r2SCAN+rVV10 run on Co(0001) surface carrying 9.5 adsorbed hydrogen atoms per nm², with no termination before adsorption, 0.63 nm² supercell (remark: this method missed its lab check on level shifts) finished: work function = 5.04 eV, change in work function from the unmodified surface = -0.03 eV
PBE0-D3(BJ) on r2SCAN+rVV10 geometries run on silicon-rich hydrogenated amorphous silicon nitride (SiN:H) with 13% H (modelled as Si52N56H16), reaction Si-H + NH3 → Si-NH2 + H2 of one molecule with one Si-H bond, mean over 3 typical bonds (remark: barely checked against measurements; the glass is a bond-switching model; probably about 0.2 eV too low, to judge by coupled cluster on molecules; at some sites a higher saddle may lie on the way; at some sites it includes the molecule's move from another atom, where it may react more easily) finished: activation barrier (from the molecule's lowest state beside the bond) = 1.41 eV
optB88-vdW//rev-vdW-DF2 run on NO adsorbed on Ru(0001) precovered with 1.3 cod per nm², 1.59 nm² cell, cod: 1,5-cyclooctadiene (remark: the same calculation in rev-vdW-DF2 missed its lab check on clean surfaces) finished: adsorption energy (negative if bound) = -2.96 eV
r2SCAN+rVV10 run on amorphous InGaZnO4 slab bearing 6.9 OH per square nanometer of surface, gain peak (mostly the O-H stretch of OH bonded to Ga) in the infrared difference spectrum (after less before, reacting groups only, field normal to the surface, 20 cm-1 line width) of the step O-ZrCl3* + H2O → O-ZrCl2(OH)* + HCl (earlier: ZrCl4 binds at O-H and loses Cl as HCl), 1.2 nm² surface cell (remark: such values missed their lab check in r2SCAN+rVV10; one small patch, and a learned potential made the glass; other bonds also changed, which the equation doesn't show; the product may have lower forms) finished: harmonic wavenumber = 3814 cm-1
ωB97M-V/SMD//B3LYP-D4 with 12 explicit outer waters run on aqueous [FeI(H2O)5]⁺, octahedral, quintet finished: total intrinsic atomic orbital charge on the outer waters = 0.36 e
DD-PBE0 on HSE06 geometries run on aluminum nitride, nickel at the aluminum position, charge -2, spin 1/2, about Cs symmetry, nucleus: Ni with 4 N at 2.06 to 2.18 Å, part of the defect and with the most spin (remark: transition-metal guests' couplings missed their lab check; much of the isotropic part may be the PAW potential's error; the orbital term is left out, and may be large) finished: isotropic ⁶¹Ni hyperfine coupling a = 56.3 MHz
DFT-r2SCAN run on amorphous In-Ga oxide (In:Ga = 1:1), In atom (bonded to 5 O; 3.28 Å from the defect) at an O vacancy (charge 0; the missing O was bonded to 3 In and 1 Ga; nearest metals Ga at 1.6 Å, In at 2.1 Å, In at 2.3 Å, In at 2.6 Å and In at 3.2 Å) (remark: not checked against measurements; a learned potential made the glass; with the core hole its sign may differ) finished: initial-state In 1s binding-energy shift (relative to its element's mean in the defect-free film) = -0.20 eV, initial-state In 1s binding-energy shift (relative to the same atom without the defect) = -0.07 eV
RPBE on r2SCAN geometries run on cubic ScAl (No. 221), copper diffusing by the vacancy mechanism, Al-site substitutional–vacancy pair, vacancy also on the Al site (remark: not checked against measurements) finished: solute-vacancy binding energy (positive if they attract) = -0.06 eV
BEEF-vdW on rev-vdW-DF2 geometries run on unmodified copper (100), ordered monolayer of the carboxylic acid C8H8O2 (R-COOH → RCOO* + ½ H2, R = benzyl), 4.51 molecules/nm², 2 per cell (remark: not checked against measurements) finished: reaction energy per molecule (from the uncoated surface and the gas, negative if favourable) = -0.88 eV, work function of the uncoated surface = 4.73 eV
r2SCAN on HSE06 geometries run on corundum (alumina), zirconium at the aluminum position paired with nitrogen at the oxygen position, charge +1, spin 1/2, about C1 symmetry, nucleus: O with 4 Al at 1.85 to 2.02 Å, 2.62 Å from the atom with the most spin finished: quadrupole coupling eQVzz/h of ¹⁷O = 2.19 MHz, net spin on the atom (in its Voronoi cell) = 0.048 electrons
rev-vdW-DF2//r2SCAN+rVV10 run on initially bare α-MoO3(010) with 0.8 × 10¹⁴ O atoms/cm² each replaced by 2 Cl, 1.29 nm² supercell (remark: a rebuilt layer, which a real surface needn't reach; the slab may be too thin) finished: shift of the vacuum level from the unmodified surface (against the potential deep in the slab) = -0.21 eV
rev-vdW-DF2 on r2SCAN+rVV10 geometries run on one Cr adatom on 4% biaxially tensile-strained free-standing monolayer 1H-MoS2 with two S vacancies, one on each face, as near as they can be (remark: not checked against measurements; assumes that the spin changes freely) finished: barrier to pass through the sheet from where it lands = 1.45 eV